Calculations on LaInSe$_2$ (R$\bar{3}$m, rhombohedral) with PBEsol yield a calculated bandgap of 0.85 eV.

Calculations on Sc$_6$Al$_2$NO (Fm$\bar{3}$m, cubic) with SevenNet-0 (machine-learned potential) (remark: without LO-TO splitting) yield an ω$_{max}$(Γ) of 440 cm^-1.

With r2SCAN, we obtain for AgTlSe$_2$O$_8$ (C2/m, monoclinic) an E$_f$ of -0.64 eV per atom.

With r2SCAN-L, we obtain for BaIr$_2$Cu (R3m, rhombohedral) (-2.4% biaxial strain in the (0001) plane) an average DOS within approximately ±0.2 eV of the Fermi level of 1.017 states/eV per atom, an avg. Fermi velocity v$_F$ of 2.596 10⁵ m/s, an E$_{strained}$ − E$_{unstrained}$ of 30.49 meV atom⁻¹ and an average in-plane stress (tensile positive) of -8.883 GPa.

With PET-OMAD-S (machine-learned potential), we obtain for InGa$_3$N$_3$As (P3m1, trigonal) a lowest optical phonon frequency at Γ (imaginary shown as negative) of 57.29 cm^-1.

With G0W0+BSE, we obtain for CaClI (C2/m, monoclinic) (-1.5% uniaxial strain along [001]) a binding energy E$_b$ of the lowest-energy direct exciton of 1.017 eV, an excitation energy of the lowest-lying bright excitonic state of 6.006 eV and a real part of the complex refractive index at 589 nm with excitonic effects of 1.843.

Calculations on In2P2S2Te5Se (P1) (+0.5% uniaxial strain along [010]) with PBEsol yield a volume per atom of 30.4 Å³ per atom.

Calculations on Mo2SSe2Te (Pm) (+1% biaxial strain in the (001) plane) with SevenNet-l3i5+D3(BJ) (machine-learned potential) yield an E$_{strained}$ − E$_{unstrained}$ of 2.272 meV atom⁻¹ and an average in-plane stress (tensile positive) of 1.761 GPa.

Calculations on Na$_2$GeMoN$_4$ (I$\bar{4}$, tetragonal) with MACE-MPA-0 (machine-learned potential) yield an E$_f$ of -0.37 eV per atom.

With WC, we obtain for Mg$_3$HgTe$_4$ (P$\bar{4}$3m, cubic) (+3% uniaxial strain along [001]) (remark: without LO-TO splitting) an ω$_{max}$(Γ) of 268 cm^-1.

Calculations on Ca$_2$Au$_2$CoNiP$_4$ (C222, orthorhombic) with PET-OMat-S (machine-learned potential) yield a Hill-averaged shear modulus G$_H$ of 26.92 GPa, a Young's modulus (Voigt–Reuss–Hill average) of 74.12 GPa, an isotropic Poisson ratio (VRH) of 0.377, a longitudinal wave velocity of the polycrystalline aggregate of 4.360 km s⁻¹, a transverse sound velocity v$_t$ of the polycrystalline aggregate of 1.940 km s⁻¹ and a Debye temperature derived from elastic moduli of 255.4 K.

Calculations on WTi$_2$Al (P4$_2$/mmc, tetragonal) with r2SCAN yield an E$_f$ of -0.15 eV per atom.